Calculated properties

Within rev-vdW-DF2, Rh(EtCp)(CO)2 adsorbed on Rh(111) precovered with 7.6 CO per nm² (1.57 nm² surface supercell) (remark: this method missed its lab check on clean surfaces) is found to have an adsorption energy (negative if bound) of -2.94 eV.
breakdown of CCHCHCHCCHCHC already adsorbed on platinum (111) into CHCHCCHCHC* and CHC* was studied in rev-vdW-DF2, where its C-C distance in the transition state (breaking bond) equals 2.41 Å, its magnitude of the transition state's imaginary frequency (rigid slab) equals 285 cm-1, its net Bader charge on the adsorbate in the transition state equals -0.40 e and its zero-point correction to the forward barrier equals -0.11 eV.
A C atom (in a molecule with no bond to the surface; bonded to 2 C and Si) of intact adsorbed SiPh(OMe)3 on NH2/NH-terminated β-Si3N4(0001) with 6.0 NH2 nm⁻² and 6.0 NH nm⁻² (adsorbed at an areal density of 0.67/nm²) was studied in HSE06 ΔSCF on r2SCAN+rVV10 geometries (remark: its lab check passed, but had no case like this; less sure, as electrons probably drifted into a level that the hole pulls down), where its core-level C 1s binding energy (from the vacuum level of the adsorbate-free surface, calibrated to one measured line) equals 288.98 eV.
Within r²SCAN, substitutional N on the O site in amorphous Ga-Zn-O (Ga:Zn = 2:1) (remark: a learned potential made the glass; not checked against measurements, and a related check on crystals missed) is found to have a standard deviation over sites of the reaction energy of filling the O vacancy (from ½N2, charge 0 when empty and -1 when filled, Fermi level at the conduction band minimum) of 0.51 eV and a standard deviation over sites of the reaction energy of filling the O vacancy (from ½N2, charge +2 when empty and -1 when filled, Fermi level at the conduction band minimum) of 0.78 eV.
Within G0W0@ωB97X-D3(BJ)//ωB97X-D3(BJ), gaseous In(OH) (name: hydroxoindium) is found to have a binding energy of occupied level 1 (counted from the highest, with levels of like energy grouped) of 9.1 eV.
Within DD-RSH-CAM, a Cl dopant on a N site in orthorhombic N2OSi2 in No. 36 (remark: a charge may not be stable; the carriers may be the host's own; the host's gap may be too wide) is found to have a transition level above valence band (-2/-3) of 8.11 eV and a transition level below conduction band (-2/-3) of 0.02 eV.
Within r2SCAN ΔSCF on r2SCAN+rVV10 geometries, an O atom (bonded to C) of intact adsorbed CO on bare monoclinic ZrO2(-111) (coverage 0.75 per nm²) (remark: its lab check passed, but had no case like this) is found to have an initial-state part of the O 1s shift (relative to the substrate's own line) of 3.76 eV.
the gas-phase dissociative electron attachment e⁻ + c-C4H3F5 → C4H3F4 (SMILES F[C]1CC(F)C1(F)F) + F⁻ (parent molecule: 1,1,2,2,3-pentafluorocyclobutane) was studied in CCSD(T)//ωB97X-D3(BJ) (remark: not checked against measurements), where its thermochemical threshold energy at 0 K equals 1.75 eV.
Within HISS, interstitial O near the interface of SiO2 on the polar faces of 4H-SiC (interface 1, SiO2 against the Si face ((0001)) of 4H-SiC, 4.6 Å into the 4H-SiC, bonded to 1 C and 1 Si when charged 0, to 3 Si when charged -2) (remark: one site in one model; one charge is only metastable; a charge may be bound only by the small cell; the same calculation in HSE06 missed its lab check) is found to have a transition level above valence band of 4H-SiC (0/-1) of 3.97 eV.
Within RPBE, Co on the Ti site at the (113) twin boundary in C54 TiSi2 (area per solute 0.72 nm², axis convention a < b < c) (remark: not checked against measurements; the fracture surfaces are metastable) is found to have a Rice-Wang change in the work of separation per solute atom (negative if embrittling) (solute at its most stable site on either fracture surface) of -0.08 eV.
Within HSE06 on r2SCAN geometries, an In atom (bonded to 6 O at 2.08 to 2.51 Å) in amorphous oxide of In and Zn in the atomic ratio 2:1 (defect-free, melt-quenched sample 6) (remark: such values missed their lab check, which had only other elements; a learned potential made the glass) is found to have a quadrupole coupling C_Q of ¹¹⁵In of -326 MHz.
C on Si's site next to Ga on Si's site in α-quartz SiO2 in P3221 (in its lowest form at each charge) was studied in DD-r2SCAN (remark: the supercell may bias an open shell's anisotropy; not checked against measurements), where its slope of the formation energy with tensile biaxial strain in the (001) plane (charge 0) equals 7 meV/%, its slope of the formation energy with tensile strain under uniaxial stress along [100] (charge 0, minimum over orientations) equals -37 meV/% and its slope of the formation energy with tensile strain under uniaxial stress along [100] (charge 0, maximum over orientations) equals 79 meV/%.
Within rev-vdW-DF2, the band of the C-H stretch of CH bonded to two C and Ru (10 modes per cell) at the reacting site after the step RuCp2 → Ru(C5H5)* + C5H5* on O/Ru(0001) at θ = 1/4 ML, hcp hollow sites, (2×2) (1.0 nm² supercell) (remark: such values missed their lab check in r2SCAN+rVV10; another conformer than in r2SCAN+rVV10; the product may have lower forms) is found to have a harmonic wavenumber (intensity-weighted mean) of 3140 cm-1.
S in an interstitial position in hexagonal Ti in No. 194 (1 bar S2 atmosphere, in the absence of compound formation) was studied in r2SCAN+rVV10 on rescaled r2SCAN geometries (remark: not checked against measurements; beyond the dilute limit, so only a formal value), where its log10 of the solubility in S atoms per host atom (100 °C) equals 32.6, its log10 of the solubility in S atoms per host atom (400 °C) equals 15.7 and its log10 of the solubility in S atoms per host atom (800 °C) equals 8.0.
Within PBEsol, the band of the antisymmetric N-C stretch of CH3 bonded to N (mixed with the rock of CH3 bonded to N; the lower in wavenumber of 2 such; one mode per cell) at the reacting site after the step SiMe2(NMe2)2 → SiMe2(NMe2)* + NMe2* on clean monoclinic HfO2(-111) surface (1.3 nm² supercell) (remark: not checked against measurements; the product may have lower forms) is found to have an infrared intensity (per cell, field normal to the surface) of 0.0 km/mol.
the aqueous cleavage of the Ge-O bond of Ge(GeH3)(OH)2-OGeH3 (a cluster model of germanium's native oxide) by water (neat H₂O, associative path, 3 added explicit H₂O) was studied in r2SCAN-D4/SMD//B3LYP-D4 (remark: this method missed its lab check), where its Gibbs energy barrier at 25 °C (largest rise from the reactants or any minimum reached first) equals 74.3 kJ/mol and its log10 of the Eyring rate per bond in s⁻¹ (25 °C, in pure water) equals -0.2.
Within r²SCAN, an ordered substitutional alloy with Al occupying 1/16 of the Mo sites in Mo in No. 229 (neutral Mo15Al supercell, space group Pm-3m) (remark: good to about 1 Å³) is found to have a volume change per Al atom (from the pure host) of -1.3 Å³.
Within r2SCAN+rVV10//rev-vdW-DF2, N2* dissociation into 2 N* on the Si/Ti-terminated Ti5Si3(0001) surface (remark: the same calculation in rev-vdW-DF2 missed its lab check; run without spin, with rev-vdW-DF2's change with spin added; the program warned about an electronic state) is found to have an activation barrier from the adsorbed reactant of 0.74 eV and an energy of the transition state relative to the gas-phase reactant of -1.84 eV.
A B dopant on an As site in cubic ordered Ga0.875Al0.125As in No. 216 (ordered alloy, 16e site, CN = 4 (Ga), mean bond 2.46 Å) was studied in r²SCAN, where its distance from the B atom to its nearest neighbour, Ga (charge 0) equals 2.05 Å and its displacement of the B atom from the lattice site (charge 0) equals 0.09 Å.
thermal ALD of Co on Co(0001) from Co(acac)2, then N2O (doses: 10 Pa for 2 s then 100 Pa for 10 s, with 5 s purges, acac: acetylacetonate) was studied in a mean-field microkinetic model on RPBE//rev-vdW-DF2 (worse than guessing on published processes) (remark: this model missed its lab check; the model has no sink for the precursor's carbon, so any that stays limits growth; saturation is unsure, as dense layers rebuild the surface; no growth of Co; that may be false, as this functional puts deposition too far uphill), where its net Co growth per cycle (100 °C) equals 0.00 atoms/nm², its net Co growth per cycle (200 °C) equals 0.00 atoms/nm², its net Co growth per cycle (300 °C) equals 0.00 atoms/nm² and its net Co growth per cycle (400 °C) equals 0.00 atoms/nm².
An Os dopant on a Ti site in rutile O2Ti in No. 136 (charge 0, spin 1, about D2h symmetry, nucleus: O with 3 Ti at 1.95 to 1.97 Å, 4.08 Å from the atom with the most spin, mean of 8 alike) was studied in r2SCAN on HSE06 geometries, where its quadrupole coupling eQVzz/h of ¹⁷O equals 1.35 MHz and its net spin on the atom (in its Voronoi cell) equals 0.003 electrons.
Within ωB97M-V/SMD//B3LYP-D4, the second intermediate of Si–Ge bond scission in Si(GeH3)(OH)F–GeH3 (SiGe cluster model) by aqueous F⁻ (3 further explicit waters, etchant at 1 mol/L, associative path; at this point: with the bond broken and a new group on the center) is found to have an intrinsic atomic orbital charge on the central Si of 1.66 e and an intrinsic atomic orbital charge on the leaving Ge of -0.39 e.
Within HSE06 on r2SCAN geometries, a Zn atom (bonded to 4 O; 3.85 Å from the defect) at an O vacancy holding one H (charge -1; as H on metal; the missing O was bonded to 1 In, 1 Ga and 1 Zn; nearest metals Ga at 1.8 Å, Zn at 2.1 Å, In at 2.6 Å, Zn at 3.0 Å and Ga at 3.2 Å) in amorphous phase of In-Ga-Zn-O with 1:2:1 cation stoichiometry (remark: such values missed their lab check; a learned potential made the glass; it may ionize in a larger cell; metals trap two of the electrons, and in HSE06 such forms are almost never as stable as charge +1) is found to have a quadrupole coupling C_Q of ⁶⁷Zn of 25.6 MHz.
Within PBEsol on rescaled r2SCAN geometries, an extra F atom in amorphous Ti47N33O20 (in one cell, at the highest saddle of the easiest endless path, with nearby atoms Ti 1.93, Ti 1.98, Ti 2.41 Å away, without zero-point energy) (remark: not checked against measurements; for H in metallic glasses such barriers are mostly above the measured ones; a learned potential made the glass) is found to have an activation energy of permeation (per atom, from F2 gas) of -2.13 eV.
Within r²SCAN, an O atom (bonded to 1 In, 1 Ga and 2 Zn at 1.84 to 2.22 Å) in amorphous In-Ga-Zn oxide (In:Ga:Zn = 2:1:3) (defect-free, quenched sample 6) (remark: such values missed their lab check; a learned potential made the glass) is found to have a quadrupole coupling C_Q of ¹⁷O of -2.44 MHz and a field-gradient asymmetry η of 0.60.
Within rev-vdW-DF2, SiH3N(CH3)2 on PtSi(011) (axes b < a < c), Si termination, precovered with 17.7 Pt per nm² (1.58 nm² surface supercell) (remark: this method missed its lab check on clean surfaces; an adsorbed state may be short-lived; it may split as it lands) is found to have an adsorption energy (negative if bound) of -1.28 eV and a change in adsorption energy from the clean surface (positive if weaker) of 0.10 eV.
Within r2SCAN-D4//ωB97X-D3(BJ), the gas-phase ion-pair formation e⁻ + NbF5(NHMe2) → NbF4(NHMe2)⁺ + F⁻ + e⁻ (remark: not checked against measurements) is found to have a thermochemical threshold energy at 0 K of 9.09 eV.
the gas-phase Pt(acac)2···CH3CH(CH3)OH reactant complex for protolysis to Pt(CH3CH(CH3)O)(acac) + acetylacetone (singlet; Hacac: acetylacetone (enol), acac: acetylacetonate) was studied in ωB97X-D3(BJ), where its entropy at 298 K and 1 bar relative to the separated reactants equals -158.5 J/(mol K) and its total Hirshfeld charge on the first reactant's atoms equals 0.08 e.
An H atom (neighbours Ga at 1.60 Å (which has 3 O), Zn at 1.82 Å (3 O); nearest O at 2.64 and 2.66 Å) at an O vacancy holding one H (charge 0; as H on metal; the missing O was bonded to 2 Ga and 1 Zn; nearest metals Zn at 1.6 Å, Ga at 2.0 Å, Ga at 2.6 Å, Ga at 3.2 Å and Zn at 3.2 Å) in amorphous oxide of Ga and Zn in the atomic ratio 1:2 was studied in HSE06 on r2SCAN geometries (remark: not checked against measurements; a learned potential made the glass; it may ionize in a larger cell; this form is never the stable one in HSE06), where its isotropic ¹H hyperfine coupling equals 4.3 MHz, its principal ¹H hyperfine value (smallest in size) equals 3.2 MHz, its principal ¹H hyperfine value (middle in size) equals 3.5 MHz and its principal ¹H hyperfine value (largest in size) equals 6.2 MHz.
Within ωB97M-V//ωB97X-D3(BJ), the gas-phase dissociative ionization e⁻ + GaMe2(hmds) → GaMe2 + hmds⁺ (rearranged) + 2 e⁻ (hmds: bis(trimethylsilyl)amido) (remark: not checked against measurements) is found to have a thermochemical threshold energy at 0 K of 9.71 eV.
dissociative electron attachment to gas-phase OsOCl4 yielding OsCl4⁻ + O was studied in CCSD(T)//ωB97X-D3(BJ) (remark: not checked against measurements; a large triples correction), where its thermochemical threshold energy at 0 K equals 0.66 eV.
The reaction Ge-H* + AlCl3 → Ge-AlCl2* + HCl (ligand exchange on a hydrogen-ended surface) on Ge(100)-(2×1), with one H on each dimer atom (1.28 nm² cell) was studied in transition-state theory on HSE06-D3(BJ)//r2SCAN+rVV10 (remark: not checked against measurements; a higher saddle may lie on the way; other bonds change too; the products lie above the transition state), where its log10 of the rate constant of crossing the barrier in s⁻¹ (from the adsorbed state, 400 °C) equals 3.5.